compound & case & method & remark & result \\
\hline
breaking of the Si-Si bond by HF in aqueous solution (SiGe modeled as the cluster SiH2(OH)-Si(SiH3)(GeH3)2) & 3 added explicit waters, c(etchant) = 1 mol/L, along the associative path & LC-ωPBE-D3(BJ)/SMD//B3LYP-D4 & this method missed its lab check; the change with temperature is unreliable & common logarithm of the transition-state theory (TST) rate per bond per second in 1 molar etchant at 80 °C -1.3 \\
reaction of H3O⁺(aq) with the GaN model cluster Ga(OH)2(H2O)-NHGa(OH)2(H2O) that hydrolyzes the Ga–N bond & hydrolysis in 1 M etchant with 3 extra explicit solvent waters & LC-ωPBE-D3(BJ)/SMD//B3LYP-D4 & this method missed its lab check; the change with temperature is unreliable; the metal has fewer neighbors than in many solids, so may react far more easily than its film; the metal may hold too few waters; ωB97M-V's barriers on metals are below measured ones; forms with a further bridge, which can be much lower, were left out & common logarithm of the transition-state theory (TST) rate per bond per second in 1 molar etchant at 80 °C 3.0; common logarithm of the transition-state theory (TST) rate per bond per second in 1 molar etchant at 160 °C 3.8 \\
aqueous cleavage of the Si-H bond of Si(SiH3)(PH2)(OH)-H (a cluster model of silicon with phosphorus) by water & neat H₂O, associative path, 3 added explicit H₂O & DLPNO-CCSD(T)/CBS//B3LYP-D4 plus ωB97M-V/SMD solvation & this method missed its lab check; the change with temperature is unreliable & log10 k (Eyring, per bond, k in s⁻¹, 80 °C, pure water) -4.9; log10 k (Eyring, per bond, k in s⁻¹, 160 °C, pure water) -3.2 \\
rupture of the Si–N linkage upon HF2⁻ attack on Si(NH2)(OH)2–NHSiH3 (a molecular model of silicon nitride) in aqueous media & 3 added explicit waters, c(etchant) = 1 mol/L, along the associative path & PBE0-D3(BJ)/SMD//B3LYP-D4 & this method missed its lab check; the change with temperature is unreliable; probably overstates the barrier, as another protonated group would leave first; ωB97M-V's Si-N barriers are far below those from measured etch rates & common logarithm of the transition-state theory (TST) rate per bond per second in 1 molar etchant at 80 °C 4.8 \\
silicon oxidation by aqueous H2O2 in the cluster approximation (Si-Si bond of Si(SiH3)2(OH)-SiH3) & 1 M etchant, +6 explicit H2O, multi-step oxidation & LC-ωPBE-D3(BJ)/SMD//B3LYP-D4 & this method missed its lab check; the change with temperature is unreliable & common logarithm of the transition-state theory (TST) rate per bond per second in 1 molar etchant at 80 °C -4.4 \\
aqueous cleavage of the Si-F bond of Si(OSiH3)3-F (a cluster model of fluorinated SiO2) by HO2⁻ (keeping its O-O bond) & 3 added explicit waters, c(etchant) = 1 mol/L, along the associative path & r2SCAN-D4/SMD//B3LYP-D4 & this method missed its lab check; the change with temperature is unreliable & common logarithm of the transition-state theory (TST) rate per bond per second in 1 molar etchant at 80 °C 7.4 \\
the aqueous cleavage of the Si-O bond of Si(OH)F2-OSiH3 (a cluster model of SiO2) by F⁻ & 1 further explicit water, etchant at 1 mol/L, associative path & LC-ωPBE-D3(BJ)/SMD//B3LYP-D4 & this method missed its lab check; the change with temperature is unreliable; with so few waters the separated reactants lie too high, so the etchant seems too reactive & common logarithm of the transition-state theory (TST) rate per bond per second in 1 molar etchant at 80 °C 0.4 \\
the aqueous cleavage of the Si-O bond of Si(OH)3-OSi(OH)3 (a cluster model of SiO2) by water (helped by acetic acid) & 3 further explicit waters, etchant at 1 mol/L, associative path & LC-ωPBE-D3(BJ)/SMD//B3LYP-D4 & this method missed its lab check; the change with temperature is unreliable & common logarithm of the transition-state theory (TST) rate per bond per second in 1 molar etchant at 80 °C -1.2 \\
the aqueous oxidation of the Si-Ge bond of SiH-Ge at a corner of a ten-atom cage cut from silicon and capped with H, as on a (111) face, with Si elsewhere (a cluster model of SiGe) by HO2⁻ & 3 further explicit waters, etchant at 1 mol/L, multistep oxidation & PBE0-D3(BJ)/SMD//B3LYP-D4 & this method missed its lab check; the change with temperature is unreliable; ωB97M-V's barriers for Ge and SiGe are far above those from measured etch rates & common logarithm of the transition-state theory (TST) rate per bond per second in 1 molar etchant at 80 °C 3.4 \\
reaction of HF with GeH(SiH3)F–SiH3 (model compound for SiGe) that cleaves the Ge–Si linkage in aqueous solution & 3 added explicit waters, c(etchant) = 1 mol/L, along the associative path & ωB97M-V/C-PCM//B3LYP-D4 & this method missed its lab check; the change with temperature is unreliable; ωB97M-V's barriers for Ge and SiGe are far above those from measured etch rates & common logarithm of the transition-state theory (TST) rate per bond per second in 1 molar etchant at 80 °C -12.9 \\
aqueous-phase oxidation by the HO2⁻ anion of the Si–H bond in SiGe modeled as a SiH(GeH3)2–H cluster & 1 M etchant, +3 explicit H2O, multi-step oxidation & PBE0-D3(BJ)/SMD//B3LYP-D4 & this method missed its lab check; the change with temperature is unreliable & common logarithm of the transition-state theory (TST) rate per bond per second in 1 molar etchant at 80 °C 0.7 \\
Si–Si bond cleavage in the silicon cluster model Si(SiH3)(OH)2-SiH3 by OH⁻ in the presence of N(CH3)4⁺ in aqueous solution & microsolvated by 3 additional H2O, c(preassociated etchant) = 1 mol/L, associative path & LC-ωPBE-D3(BJ)/SMD//B3LYP-D4 & this method missed its lab check; the change with temperature is unreliable & log10(k_Eyring/s⁻¹) per bond at 80 °C with 1 mol/L pre-associated etchant 4.1 \\
aqueous oxidation of the Si-H bond of Si-H at a corner of a ten-atom cage cut from silicon and capped with H, as on a (111) face (a cluster model of silicon) by H2O2 & 1 M etchant, +3 explicit H2O, multi-step oxidation & r2SCAN-D4/SMD//B3LYP-D4 & this method missed its lab check; the change with temperature is unreliable & common logarithm of the transition-state theory (TST) rate per bond per second in 1 molar etchant at 80 °C -3.9 \\
aqueous wet-etch step in which two HF together break the Ge-O bond of the GeO2 model Ge(OH)3-OGe(OH)3 & microsolvated by 3 additional H2O, c(preassociated etchant) = 1 mol/L, associative path & ωB97M-V/C-PCM//B3LYP-D4 & this method missed its lab check; the change with temperature is unreliable & log10(k_Eyring/s⁻¹) per bond at 80 °C with 1 mol/L pre-associated etchant 3.6 \\
the aqueous cleavage of the Si-H bond of Si(OSiH3)3-H (a cluster model of silicon's native oxide) by water (helped by ethylenediamine) & 3 further explicit waters, etchant at 1 mol/L, associative path & ωB97M-V/C-PCM//B3LYP-D4 & this method missed its lab check; the change with temperature is unreliable & common logarithm of the transition-state theory (TST) rate per bond per second in 1 molar etchant at 80 °C 1.3 \\
the aqueous oxidation of the Si-Sn bond of SiF3-SnH3 (a cluster model of SiGeSn) by peracetic acid & 3 further explicit waters, etchant at 1 mol/L, multistep oxidation & r2SCAN-D4/SMD//B3LYP-D4 & this method missed its lab check; the change with temperature is unreliable & common logarithm of the transition-state theory (TST) rate per bond per second in 1 molar etchant at 80 °C 7.5 \\